{"formula": "Ca4Zn3", "sg": "No. 166", "xc": "r2SCAN meta-GGA", "elastic stiffness C11 [GPa]": 54.1, "elastic stiffness C12 [GPa]": 19.5, "elastic stiffness C13 [GPa]": 14.2, "elastic stiffness C33 [GPa]": 53.7, "elastic stiffness C44 [GPa]": 17.0, "elastic stiffness C14 [GPa]": 1.0}
{"formula": "SrPd6Pt6", "sg": "No. 71", "xc": "r2SCAN meta-GGA", "g(EF) [per eV per atom]": 1.15}
{"formula": "Hf3Zr3GeSb2", "sg": "No. 189", "xc": "r2SCAN meta-GGA", "DOS(EF) (with SOC) [per eV per atom]": 0.29}
{"formula": "Li2NiPdH6", "sg": "No. 225", "xc": "r2SCAN meta-GGA", "volume-normalized absorption cross section of a small nanosphere in water (400–700 nm) [μm²/μm³]": 27, "volume-normalized absorption cross section of a small nanosphere in water (700–1350 nm) [μm²/μm³]": 8.8}
{"formula": "C8H8Br2N2O3", "sg": "Cc", "xc": "r²SCAN+rVV10", "hole mass along the b-axis [mₑ]": 5.8, "hole effective mass along a* [mₑ]": 6.4, "hole effective mass along [001] [mₑ]": 50}
{"formula": "SrScIn", "sg": "No. 129", "xc": "r2SCAN meta-GGA", "elastic stiffness C11 [GPa]": 75.0, "elastic stiffness C12 [GPa]": 6.0, "elastic stiffness C13 [GPa]": 27.5, "elastic stiffness C33 [GPa]": 56.6, "elastic stiffness C44 [GPa]": 18.6, "elastic stiffness C66 [GPa]": 27.7}
{"formula": "Y6Ge3AsS2", "sg": "No. 12", "xc": "r2SCAN meta-GGA", "Y 4d contribution to N(EF) in states per eV per Y atom": 0.35, "Ge 4s contribution to N(EF) in states per eV per Ge atom": 0.001, "Ge 4p contribution to N(EF) in states per eV per Ge atom": 0.68, "As 4s contribution to N(EF) in states per eV per As atom": 0.003, "As 4p contribution to N(EF) in states per eV per As atom": 0.14, "S 3p contribution to N(EF) in states per eV per S atom": 0.044}
{"formula": "LiCu(SO4)F", "sg": "No. 15", "xc": "r²SCAN shifted to the HSE06 gap", "589 nm refractive index for polarization 56° off the c-axis": 1.58, "index of refraction at 29° to the a-axis for a wavelength of 589 nm": 1.66, "real part of the refractive index for E ∥ b at 589 nm": 1.75}